Calculated properties

[rev-vdW-DF2] BBB on Al/Ni-terminated NiAl(110) (remark: this method missed its lab check): formation energy (against BH3(g) and H2(g)) = -1.22 eV